DFT results

At the PBEsol level, a neutral Au-on-As antisite in K3Au3As2 in R-3m (32-atom cell, from the pure elements) shows an E_f of 1.72 eV.

At the PBEsol level, a neutral Zr vacancy (8-fold site) in Zr3PbO8 in I-42m (24-atom cell, from the pure elements) shows an E_f of 16.50 eV.

At the HSE06 level, the neutral Br vacancy (V_Br) in hexagonal KHBr2 in P6_3/mmc (32-atom host supercell, chemical potentials taken from the elemental phases) shows an E_f of 3.38 eV.

At the TM level, a neutral C interstitial in HfTaPd6 in P63/mmc (32-atom cell, from the pure elements) (remark: doubtful: it includes the strain energy of another functional's geometry) shows an E_f of 1.95 eV.